double perovskite Ca₂MnWO₆ by HSE06 → calculated energy gap 2.05 eV